Computed values

Formula  System  Method  Remark  Binding energy to a neighbouring Cu vacancy (positive if they attract) [eV]  Barrier to hop into a neighbouring Cu vacancy [eV]
Cu-site Ga in amorphous Cu50Ta50  mean over sites  DFT (r2SCAN)  not checked against measurements; a learned potential made the glass; only 2 sites gave a value; sites were chosen for an easy hop of the host's atom  0.19  0.71